When Sr3B2N4 (P212121, no. 19) is calculated with r²SCAN, the shear modulus G is 32 GPa and the Young modulus is 83 GPa.

When chromium rhodium oxide (CrRhO3) (R-3, no. 148) is calculated with r²SCAN+U, the shear modulus G is 110 GPa and the Young modulus is 287 GPa.

When SbP8 (C2/m, no. 12) is calculated with r²SCAN+rVV10, the shear modulus G is 19 GPa and the Young modulus is 49 GPa.

When Ba2Pa2O7 (Fd-3m) is calculated with r²SCAN, the shear modulus G is 56 GPa and the Young modulus is 144 GPa.